Computed values

Formula; Method; Remark; Thermochemical threshold energy at 0 K [eV]
formation of the Ga(NCO)⁺/NCO⁻ ion pair in electron collisions with free Ga(NCO)2 molecules; r2SCAN-D4//ωB97X-D3(BJ); not checked against measurements; 8.50